[MS0] Na2MgSnSSe3 in Cm: volume = 28.8 Å³ per atom
[DFT (PBEsol)] ZnMg₃Se₂Te₂ in R3m, #160: volume = 28.3 Å³ per atom
[rVV10] C₂H₈Cl₂N₄Se₂Zn in P1̄, #2: volume = 14.1 Å³ per atom
[DFT (r2SCAN)] CrNbMo₂W₂C₆ in Cm, #8: volume = 10.3 Å³ per atom